| crystal | symmetry | functional | result |
|---|---|---|---|
| SrLuFe₂O₅ | P4/mmm | r2SCAN+rVV10 | V/N 11.9 Å³/atom |
| Ba₆ZrO₈ | Fm3̄m | G0W0+BSE | refractive index n at 589 nm with electron-hole interaction 1.954 |